{"compound": "CaYP7O20", "space_group": "C2/c, no. 15", "method": "r2SCAN with spin–orbit coupling", "SOC-induced valence-band spin splitting [meV]": 0.00, "valence-band spin-splitting constant [eV Å]": 0.00, "conduction-band spin splitting Δ_c [meV]": 0.00, "CB spin-splitting coefficient α [eV Å]": 0.00}
{"compound": "BiPt2O4", "space_group": "I41/a", "method": "DFT (r2SCAN)", "unscreened intraband plasma energy [eV]": 2.55, "lowest bare plasma energy over all polarisations [eV]": 0.65, "lowest plasmon energy [eV]": 1.62, "width of the transparency window above the plasmon [eV]": 0.00, "percentage of solar radiation absorbed by an opaque slab [%]": 63, "light transmittance τ_v of a 10 nm layer [%]": 70}
{"compound": "Ca2Pt6As", "space_group": "C2/m, no. 12", "method": "DFT (r2SCAN)", "interband part of Im ε(ω) at a photon energy of 3 eV": 12, "interband part of Im ε(ω) at a photon energy of 5 eV": 6.4}
{"compound": "CdMnS2", "space_group": "P3m1, no. 156", "method": "DFT (r2SCAN)", "heat of formation [eV/atom]": -0.95}
{"compound": "Hf3Pd12Au", "space_group": "P4/mmm, no. 123", "method": "DFT (r2SCAN)", "unscreened intraband plasma energy [eV]": 3.69, "lowest bare plasma energy over all polarisations [eV]": 2.55, "lowest plasmon energy [eV]": 9.39, "percentage of solar radiation absorbed by an opaque slab [%]": 45, "light transmittance τ_v of a 10 nm layer [%]": 10, "spectral extent of optical hyperbolicity [eV]": 0.00}
{"compound": "Cs2RbEuF6", "space_group": "P21/c, no. 14", "method": "DFT (r2SCAN)", "electric field gradient (EFG) V_zz at cesium nuclei [×10²¹ V/m²]": -4.17, "EFG asymmetry parameter η at the Cs site": 0.24, "size of the Cs NMR quadrupolar coupling C_Q [MHz]": 0.345, "highest zero-field quadrupole resonance frequency of the Cs nuclei [MHz]": 0.074, "electric field gradient (EFG) V_zz at rubidium nuclei [×10²¹ V/m²]": 0.98, "EFG asymmetry parameter η at the Rb site": 0.87}
{"compound": "Au3Sn2Ge2", "space_group": "C2/m, no. 12", "method": "DFT (r2SCAN)", "Au 5d PDOS per atom integrated over occupied states": 9.6, "band center ε_5d − E_F of occupied Au states [eV]": -4.95, "Sn 5s PDOS per atom integrated over occupied states": 1.8, "band center ε_5s − E_F of occupied Sn states [eV]": -6.80, "Sn 5p PDOS per atom integrated over occupied states": 2.3, "band center ε_5p − E_F of occupied Sn states [eV]": -3.50}
{"compound": "MnSe2", "space_group": "R-3m", "method": "r2SCAN+rVV10", "ħω_p [eV]": 1.96, "rms band velocity at the Fermi level [×10⁵ m/s]": 3.56, "ρ_0λ product [×10⁻¹⁶ Ω m²]": 48.0, "smallest intraband plasma frequency [eV]": 1.70, "maximum plasma frequency [eV]": 2.07, "best-axis ρλ [×10⁻¹⁶ Ω m²]": 43.1}
{"compound": "Cs3TlZn2Br8", "space_group": "P-3m1", "method": "r2SCAN+rVV10", "electron effective mass in the ab plane [m_0]": 0.32, "m_e* along c [m_0]": 4.0}
{"compound": "CsNaTe", "space_group": "P4/nmm, no. 129", "method": "r2SCAN+rVV10", "n-type DOS effective mass [m_0]": 0.25, "CB effective density of states at room temperature [cm^-3]": 3.1e+18, "energy distance from the lowest conduction band to the next [eV]": 0.13, "effective mass (holes) [m_0]": 1.5, "m*_DOS,h [m_0]": 2.4, "valence band effective density of states N_v at room temperature [cm^-3]": 9.6e+19}
{"compound": "Nb8Ir", "space_group": "Fmmm, no. 69", "method": "DFT (r2SCAN)", "interband part of Im ε(ω) at a photon energy of 3 eV": 17, "interband part of Im ε(ω) at a photon energy of 5 eV": 18}
{"compound": "VCoIr6", "space_group": "P4/mmm, no. 123", "method": "DFT (r2SCAN)", "average QTAIM charge of V [e]": 1.41, "average QTAIM charge of Co [e]": 0.64, "average QTAIM charge of Ir [e]": -0.34}